[DFT (PBEsol)] Sr3P2 (P-3m1): length of lattice vector a = 5.084 Å, cell parameter along the c axis = 6.577 Å, ρ = 3.663 g/cm3, mean nearest-neighbour distance = 3.056 Å, shortest interatomic contact = 3.005 Å [expt.: Sr3P2 (phase not stated): density 2.68 g/cm³]
[DFT (LDA)] rhombohedral NaScS2 (11-20) surface (R-3m, No. 166), 3.7 Å film: E_vac − E_CBM = 3.43 eV
[hybrid DFT (HSE06)] hexagonal URhAl (P-62m, No. 189), Ni_Rh (next to 6 Al and 3 U), 1 in 9 (remark: doubtful: it includes the strain energy of another functional's geometry): substitution energy E_sub = 1.26 eV
[DFT (r2SCAN)] orthorhombic V2NbMoTe8 (Pmm2, No. 25): DOS near EF (about ±0.4 eV) = 0.408 states/eV per atom, degree of spin polarisation around EF = 10.57 %, largest single-site spin moment (m_max) = 1.314 μ_B
[DFT (r2SCAN)] cubic ordered In0.75Ga0.25Bi (P-43m, No. 215), Sn_Ga, 1 in 4: substitution energy E_sub = -0.02 eV
[DFT (LDA)] orthorhombic Pd5Sn (Cmmm, No. 65): DOS near EF (about ±0.2 eV) = 0.698 states/eV per atom
[WC] monoclinic Sr2ZrSnO6 (P2_1/c, No. 14), Bi_Sn, 1 in 4 (remark: doubtful): net magnetic moment of the simulation cell (spin only) = 0.109 μ_B, largest single-site spin moment (m_max) = 0.020 μ_B
[PET-OMat-S (machine-learned potential)] monoclinic ordered AgAlS0.5Se1.5 (C2, No. 5): atomic volume = 24.3 Å³/atom
[DFT (PBEsol)] monoclinic YMoN3 (P2_1/m, No. 11): calculated band gap = 1.21 eV
[hybrid DFT (HSE06)] monoclinic YC2 (C2/m, No. 12), B_C (next to 1 C), 1 in 16: DOS near EF (about ±0.4 eV) = 0.160 states/eV per atom
[hybrid DFT (HSE06)] 2H graphite (C), Cl_C (site 2 of 2), 6.25% Cl: calculated HOMO-LUMO energy gap ΔEHL = 0.000 eV
[SOGGA] trigonal Ra4Mg4Sb3PH4 (P3m1, No. 156): harmonic mean of the directional hole effective masses = 0.551 m_e, RaMgPH–RaMgSbH mixing energy (P3m1 endmembers as reference) = 5.739 meV atom⁻¹